{"formula": "m-HfO2", "case": "S at the O position neighboring Nb at the Hf position (S_O–Nb_Hf), defect charge +1, O site with CN = 3, host d(O–Hf) = 2.04–2.14 Å", "xc": "r²SCAN", "remark": "such values missed their lab check, which had only other elements; the frozen core may make Hf's shifts 10 to 20% too large", "average change in hafnium 4f binding energy from its perfect-crystal value for 2 atoms 3.0 Å from the defect center (initial-state approximation) [eV]": 0.27, "initial-state Hf 4f core-level shift ΔE_B with respect to the perfect crystal for the atom at 3.3 Å from the defect centre [eV]": 0.34, "initial-state Hf 4f core-level shift ΔE_B with respect to the perfect crystal for the atom at 3.4 Å from the defect centre [eV]": 0.13, "initial-state Hf 4f core-level shift ΔE_B with respect to the perfect crystal for the atom at 4.3 Å from the defect centre [eV]": 0.36}
{"formula": "amorphous phase of Zn2SiO4", "case": "reaction Si-O + HCl → Si-Cl + H-O of one molecule with one Si-O bond, lowest-lying among such bonds considered", "xc": "PBE0-D3(BJ) on r2SCAN+rVV10 geometries", "remark": "the same calculation in r2SCAN+rVV10 missed its lab check on reaction energies; a learned potential made the glass; the search is unsure in glasses with a metal", "energy of reaction from the separated gas molecule and glass, negative when energetically favored [eV]": -0.37}
{"formula": "hydroxylated w-ZnO(0001) with a bridging OH coverage of 5.6 nm⁻²", "case": "C atom (bonded to 3 H and C) of intact adsorbed EtSH, adsorbed at an areal density of 0.92/nm²", "xc": "HSE06 ΔSCF on r2SCAN+rVV10 geometries", "remark": "its lab check passed, but had no case like this; the slab has an unscreened polarization field; the slab's own field lowers the top's lines by roughly 0.2 eV against the substrate's; at best metastable, as a reacted form is lower; a bond of the surface opens", "C 1s BE (vs. E_vac of the adsorbate-free surface, one-point calibration to experiment) [eV]": 288.99}
{"formula": "amorphous ternary oxide containing indium and gallium in a mole ratio of 1 to 1", "case": "O atom (bonded to 2 In and 2 Ga at 1.99 to 2.23 Å), quenched structure 7, no defects", "xc": "r²SCAN", "remark": "such values missed their lab check; a learned potential made the glass", "¹⁷O NMR quadrupolar coupling parameter C_Q [MHz]": 1.99, "quadrupolar asymmetry": 0.80}
{"formula": "MFM capacitor at V = 0 (film: Pca21 Hf0.5Zr0.5O2 (001), both electrodes: IrO2 (100) with O termination)", "case": "6 cation planes thick, ordered alloy, rutile IrO2 strained to fit the film, abrupt single-domain model, polarization counted from cubic fluorite, polarity named as it started, at the interface that the polarization points toward", "xc": "r2SCAN+rVV10", "remark": "not checked against measurements; the film distorted out of its phase; the film reconstructed here", "out-of-plane separation Δz between the film's outermost cations and the electrode's terminating plane [Å]": 1.62, "buckling of the first electrode layer [Å]": 0.51, "area-normalized Bader charge of the adjacent half-electrode [e/nm²]": -1.64, "average Bader charge of the film's outermost O atoms [e]": -1.13, "furthest extent of the film's oxygen beyond its last cation layer towards the electrode [Å]": 1.29}
{"formula": "h-BN", "case": "Si at the B position neighboring a B-on-N antisite (Si_B–B_N), at the measured lattice, charge -1, atom: B with 2 B at 1.60 Å and 1 Si at 1.75 Å, part of the defect", "xc": "HSE06 ΔSCF on r2SCAN geometries", "remark": "such values missed their lab check, which had only other elements", "ΔE_B(B 1s) relative to the perfect crystal [eV]": -6.48}
{"formula": "SiHCl3 adsorption on chlorinated rutile-phase TiO2(110) (2.6 Cl_t and 2.6 Cl_br per nm²)", "case": "undissociated, 0.87 molecules/nm²", "xc": "r2SCAN+rVV10 in VASP", "remark": "not checked against measurements; depends on the slab's thickness", "energy of adsorption, negative when adsorption is favorable [eV]": -0.66}
{"formula": "H-terminated Si(110) (one H per top-layer Si atom)", "case": "Si atom (in SiH3; bonded to 3 H, and to Si of the surface) of the adsorbed product of the step Si-H* + SiH3(NiPr2) → Si-SiH3* + HNiPr2, adsorbed at an areal density of 0.80/nm²", "xc": "HSE06 ΔSCF on r2SCAN+rVV10 geometries", "remark": "its lab check passed, but had no case like this; the product may have lower forms", "Si 2p3/2 BE (vs. E_vac of the adsorbate-free surface, one-point calibration to experiment) [eV]": 104.75, "Si 2p3/2 relative binding energy (substrate line set to zero) [eV]": 0.80}
{"formula": "hydroxylated m-ZrO2(-111) (2.3 terminal OH, 2.3 bridging OH and 2.3 H2O per nm²)", "case": "reaction O-H* + AlMe2(OiPr) → O-AlMe(OiPr)* + CH4 (first ligand exchange), A = 1.33 nm² per surface cell", "xc": "r2SCAN+rVV10", "remark": "other bonds change too", "change in activation energy on including ZPE, with the adsorbed state as the initial state [eV]": -0.10, "ΔE_ZPE of adsorption, prior to reaction [eV]": 0.04}
{"formula": "nitrided SiO2 on the polar faces of 4H-SiC", "case": "Si atom (bonded to 2 O at 1.62 to 1.63 Å and 2 N at 1.67 to 1.92 Å; 2.5 Å from the defect's centre; 1.7 Å into the amorphous SiO2 from the interface at the Si face (0001) of 4H-SiC) at an O vacancy (charge +2; 3.9 Å into the amorphous SiO2 from the interface at the Si face (0001) of 4H-SiC) in a stack", "xc": "r2SCAN ΔSCF on HSE06 geometries", "remark": "atoms' shifts narrowly missed their lab check; one small model of the interface; the frozen core made Si's shifts 12% too large in test molecules; includes this model's interface dipole; not converged with the cell's size", "Si 2p core-level shift relative to the mean binding energy inside defect-free 4H-SiC [eV]": 3.50}
{"formula": "gas-phase ligand exchange between SiH2ClCH2CH3 and Zn(C2H5)2 to form SiH2(CH2CH3)2 and Zn(C2H5)Cl", "xc": "transition-state theory with Eckart tunneling on PW6B95-D3(BJ)//ωB97X-D3(BJ)", "remark": "not checked against measurements", "log₁₀ of the rate coefficient in cm³ molecule⁻¹ s⁻¹ at 100 °C in the high-pressure limit": -28.1, "log₁₀ of the rate coefficient in cm³ molecule⁻¹ s⁻¹ at 200 °C in the high-pressure limit": -25.5, "log₁₀ of the rate coefficient in cm³ molecule⁻¹ s⁻¹ at 300 °C in the high-pressure limit": -23.8, "log₁₀ of the rate coefficient in cm³ molecule⁻¹ s⁻¹ at 400 °C in the high-pressure limit": -22.6}
{"formula": "antipolar orthorhombic (Pbca) HfO2 with S on 1.56% of the anion sites", "case": "unstrained Hf32O63S supercell", "xc": "HSE06 on r2SCAN+rVV10 geometries", "remark": "not checked against measurements", "theoretical energy gap (counting any defect levels) [eV]": 4.89}
{"formula": "2nd intermediate of Ga-As scission in GaAs wet etching (etchant HF, water solvent, cluster model Ga(OH)2(H2O)-AsH2)", "case": "2 further explicit waters, etchant at 1 mol/L, a path on which the metal first binds the new group; at this point: with the bond whole and a new group other than water on the metal", "xc": "ωB97M-V/SMD//B3LYP-D4", "Wiberg bond order between the central Ga and the leaving As": 0.42, "IAO partial charge of the central Ga [e]": 1.26, "IAO charge on the leaving As [e]": 0.28, "Ga-F WBO (newly formed bond)": 0.53}
{"formula": "reaction Mo(NH3)Cp2* → Mo(NH3)(Cp)* + (Cp)* on Mo/N-terminated β-Mo2N(001)", "xc": "optB88-vdW//rev-vdW-DF2", "remark": "the same calculation in rev-vdW-DF2 missed its lab check; an adsorbate's ring lies on the surface, and has nearly left its metal; the barrier may be far too high, as the path may not begin at the reactant's lowest pose; no saddle was found on the path", "E_max(proposed path) − E(adsorbed reactant) [eV]": 0.29}
{"formula": "oxidation of the Zn–S bond in the ZnS cluster model Zn(OH)(H2O)2-SH by H2O2 in aqueous solution", "case": "+3 explicit H₂O, c(etchant) = 1 mol/L, stepwise oxidation, alternative to the most favorable path found", "xc": "ωB97M-V/SMD//B3LYP-D4", "remark": "this method missed its lab check; probably too high, as this functional overestimates saddles with a long O-O bond; the metal has fewer neighbors than in many solids, so may react far more easily than its film; the metal may hold too few waters; ωB97M-V's barriers on metals are below measured ones", "overall free-energy barrier ΔG‡ (25 °C, largest climb from the reactants or any earlier minimum) [kJ mol⁻¹]": 128.7}
{"formula": "V_O defect in the vicinity of the interface between a-Al2O3 and the (001) surface of SnO", "case": "within a-Al2O3, 0.8 Å beyond interface 2, first shell of 2 Al", "xc": "HSE06+D3(BJ)", "remark": "one site in one model; this method missed its lab check", "isotropic Al-27 hyperfine coupling constant of the atom with the largest spin density, charge state +1 [MHz]": 525.9}
{"formula": "reaction Ru(cyclo[CH2CHCHCHCHCH])* → Ru* + cyclo[CH2CHCHCHCHCH]* on Ru/Si-terminated CsCl-type RuSi(110) precovered with 14.4 Si per nm²", "case": "in-plane cell area 0.97 nm²", "xc": "RPBE//rev-vdW-DF2", "remark": "this method puts whole depositions too far uphill", "surface reaction energy ΔE, each adsorbate in its own cell [eV]": 0.35}
{"formula": "one Pt adatom on strained Mo(110) (ε_xx = ε_yy = +3%)", "xc": "PBEsol", "remark": "not checked against measurements", "hopping diffusion barrier E_hop along the lowest-barrier direction [eV]": 0.568}
{"formula": "Cu", "sg": "Fm-3m", "case": "freestanding 1.14 nm thick membrane with (110) surface orientation, made, thickness: 9 atomic layers, adsorbate: N (ordered, top side only), coverage: 5.5 atoms/nm²", "xc": "r²SCAN", "remark": "not checked against measurements; the adsorbed layer is unstable against desorbing as molecules", "surface binding energy per adsorbed N atom with respect to ½ N2 (negative if favourable, not ZPE-corrected) [eV]": 1.05}
{"formula": "vanadium nitride (V2N)", "sg": "P-31m", "case": "Mn at the N position (Mn_N), lowest-energy inequivalent site, rich limits bounded by the elemental phases or spontaneous vacancy formation, competing compounds not considered", "xc": "r²SCAN", "remark": "not checked against measurements", "solution energy of Mn under V-rich conditions, relative to bulk Mn [eV]": 2.91, "solution energy of Mn under N-rich conditions, relative to bulk Mn [eV]": 6.19}
{"formula": "gas-phase dissociative ionization e⁻ + LaCl2(OiPr) → LaCl(OiPr) + Cl⁺ + 2 e⁻", "xc": "CCSD(T)//ωB97X-D3(BJ)", "remark": "not checked against measurements", "thermochemical threshold E_th(0 K) [eV]": 18.14}
{"formula": "Zr at the coincidence interface of Cu(111) with C-terminated 3C-SiC(-1-1-1)", "case": "one solute atom per 0.72 nm², matched at 13:9 surface cells, rotated by 13.9°, SiC strained by -1.4% and -1.4%", "xc": "PBEsol", "remark": "not checked against measurements; an idealized interface, with no sites tried inside the SiC", "solute segregation energy to the lowest-energy site from a substitutional site in bulk Cu (negative if bound) [eV]": -2.04}
{"formula": "amorphous In-Ga-Zn-O (In:Ga:Zn = 1:2:1)", "case": "Zn atom (bonded to 3 O; to 4 O without the defect; 2.49 Å from the defect) at interstitial H (charge -1; as a hydroxyl; nearest metals Zn at 2.5 Å, Ga at 2.5 Å, Ga at 2.6 Å, Zn at 2.9 Å and Ga at 3.1 Å)", "xc": "r²SCAN", "remark": "such values missed their lab check; a learned potential made the glass; it may ionize in a larger cell; metals trap two of the electrons, and in HSE06 such forms are almost never as stable as charge +1; includes a lasting rearrangement of the glass", "C_Q (e²qQ/h) of ⁶⁷Zn [MHz]": 23.9, "quadrupolar asymmetry": 0.68}
{"formula": "gaseous ReO3Cl", "case": "name: chlorotrioxorhenium", "xc": "binary-encounter-Bethe (BEB) theory on Hartree-Fock orbitals with an ωB97M-V threshold", "remark": "not checked against measurements", "Maxwell-averaged electron ionisation rate coefficient ⟨σv⟩ at T_e = 2 eV [m³/s]": 5e-17, "Maxwell-averaged electron ionisation rate coefficient ⟨σv⟩ at T_e = 3 eV [m³/s]": 7e-16}